Crystal & Case & Theory & Remark & Hf 4f7/2 core-level binding energy (CLBE, from the surface's pre-adsorption vacuum level, aligned to one measured peak) [eV] \\
\hline
bare (-111) surface of monoclinic HfO$_2$ & surface Hf atom (bonded to 6 O, and to Xe of the adsorbate; 1.2 Å below the adsorbate-free surface's top heavy atom) beside reacted XeF2 (split into Xe (on Hf) and 2 × F (on Hf)), at a coverage of 0.76/nm² & r²SCAN ΔSCF on r²SCAN+rVV10 geometries & its lab check passed, but had no case like this; its calibration, in a metal, may not carry over; other products may be lower; less sure for a transition metal in a compound & 21.76 \\